Calculated properties

Calculations on Cs2AgCl (Cmcm) with DFT-LDA yield a volume of 39 Å³/atom. With PET-OMAD-S (machine-learned potential), we obtain for Ta2ZnC (R-3m) a volume of 14 Å³/atom.